Calculated properties

Sn₂S₃(001) (Pnma) deposited on Ag₄SiO₄(101) (P4₂/n) by r²SCAN+rVV10 → interfacial work of separation 0.844 J/m^2, shortest interfacial contact distance 2.13 Å
Ni₃S₂(101̄1) (R32) deposited on GaO₂H(100) (Pnma) by r²SCAN+rVV10 → shortest interfacial contact distance 2.46 Å, potential step due to the interface dipole 0.359 eV